formula	system	method	remark	result
amorphous SiO2 with 4.1 OH per nm²	reaction C4H7O2* + H* → C3H8 + CO2* at a full inhibitor layer of butanoic acid (bound by nPrCOOH + OH* → C4H7O2* + H2O; 3.4 per nm²), 1.45 nm² cell	optB88-vdW//r2SCAN+rVV10	r2SCAN+rVV10 missed its lab check on layers' densities and losses; a higher saddle may lie on the way; one patch of a glass that a learned potential made; the slab has a lower form	activation barrier 3.34 eV
bare Cu(111)	reaction AlCl3 → AlCl2* + Cl*, 0.88 nm² cell	optB88-vdW//r2SCAN+rVV10	r2SCAN+rVV10 missed its lab check on barriers	activation energy from the adsorbed state 0.24 eV; transition-state energy relative to the separated reactants -1.03 eV
W(110) (clean surface)	reaction HfCpCl3 → C5H4Cl3Hf* + H* (by C-H scission; HfCpCl3 = trichloro(cyclopentadienyl)hafnium), 1.13 nm² cell	rev-vdW-DF2//r2SCAN+rVV10	r2SCAN+rVV10 missed its lab check on barriers; a lower path may exist; the adsorbed molecule has a nearly broken bond	activation energy from the adsorbed state 0.41 eV
H–Si(110) (every top-layer Si singly H-terminated)	reaction Si-H* + SiH3Cl → Si-SiH2Cl* + H2, 1.25 nm² cell	optB88-vdW//r2SCAN+rVV10	r2SCAN+rVV10 missed its lab check on barriers	activation energy from the adsorbed state 2.24 eV; transition-state energy relative to the separated reactants 1.94 eV
fluorinated rutile TiO2(110), with 5.2 terminal F and 5.2 bridging F per nm²	etch step *TiF2 + HF(g) → *TiF2-F + H (on 1 O) (HF splitting its H-F bond), at a site where one Ti atom starts bonded to O at 1.86, O at 1.90, O at 1.90, O at 2.02, F at 1.97, F at 1.97 Å, 1.15 nm² cell	ωB97M-V//r2SCAN+rVV10	not checked against measurements; sensitive to the slab's thickness; the surface is metastable, as it has a lower form	activation barrier relative to the adsorbed state 1.27 eV; transition-state energy relative to the separated reactants 1.02 eV; activation energy of the reverse reaction 0.47 eV; overall barrier (largest rise from any state to a later one) 1.27 eV
bare tetragonal SrTiO3(001), SrO-ended	etch step CH3Cl(g) → CH3 (on 1 O and 1 Sr) + Cl (on 2 Sr) (CH3Cl breaking its C-Cl bond), 1.21 nm² cell	r2SCAN+rVV10	not checked against measurements	activation barrier relative to the adsorbed state 1.05 eV; transition-state energy relative to the separated reactants 0.58 eV; activation energy of the reverse reaction 2.49 eV
clean Si(001)-(2×1) apart from the reaction site	reaction SiH2* → SiH* + H* (decomposition of an adsorbed fragment; the group's H moves to a surface Si atom that is bonded to its site) bridging neighbouring atoms of two dimers in one row (Ge and Ge), 2.36 nm² cell	HSE06-D3(BJ)//r2SCAN+rVV10	r2SCAN+rVV10 missed its lab check on barriers; a state with two lone dangling bonds may have a lower, spin-polarized form	activation energy 1.15 eV; activation energy of the reverse reaction 0.93 eV
amorphous Si3N4 with 4.3 NH2 and 4.3 NH per 100 Å² of surface	reaction N-H* + AlHMe2 → N-AlMe2* + H2 (AlHMe2 = hydridodimethylaluminium), 1.16 nm² cell	r2SCAN+rVV10	this method missed its lab check on barriers; a higher saddle may lie on the way; its edge-sharing tetrahedra may be unusually reactive; one patch of a glass that a learned potential made; the slab has a lower form	activation energy from the adsorbed state 0.72 eV; transition-state energy relative to the separated reactants -1.15 eV
Co(0001) (clean surface)	reaction HfCp(OMe)3 → Hf(OMe)3* + C5H5* (HfCp(OMe)3 = (cyclopentadienyl)trimethoxohafnium), 0.84 nm² cell	r2SCAN+rVV10	this method missed its lab check on barriers; crowded by its periodic images; the saddle covers only part of the step; the saddle may be that of another motion	activation energy from the adsorbed state 0.63 eV; transition-state energy relative to the separated reactants -1.44 eV
native oxide of molybdenum, modeled as amorphous MoO3 with 4.1 OH per nm²	reaction [C2H5O]* + Hf(NMe2)4 → NMe2* + [C2H5O]Hf(NMe2)3 (Hf(NMe2)4 = tetrakis(dimethylamido)hafnium) at a full inhibitor layer of ethanol (bound by EtOH + OH* → C2H5O* + H2O; 3.4 per nm²), less one molecule per cell,, 1.46 nm² cell	r2SCAN+rVV10	not checked against measurements; a higher saddle may lie on the way; a structure isn't fully relaxed; from a constrained structure, not a true saddle; one patch of a glass that a learned potential made	activation energy from the adsorbed state 0.52 eV
otherwise H-covered 4H-SiC(0001) with bilayer steps	reaction SiH2(g) → SiH2* (addition to dangling bonds; the Si atom bridges the two sites) at two neighbouring atoms of a step's edge (bare C and bare C), 2.62 nm² cell	ωB97M-V//r2SCAN+rVV10	r2SCAN+rVV10 missed its lab check on barriers; a lower path may exist; a spin crossing wasn't calculated	activation barrier relative to the adsorbed state 0.13 eV; activation energy of the reverse reaction 0.60 eV
clean (111) surface of Ir	reaction WCl5 → WCl4* + Cl* (dissociative adsorption), 1.02 nm² cell	rev-vdW-DF2//r2SCAN+rVV10	r2SCAN+rVV10 missed its lab check on barriers	activation barrier relative to the adsorbed state 0.26 eV; transition-state energy relative to the separated reactants -2.96 eV; activation energy of the reverse reaction 0.35 eV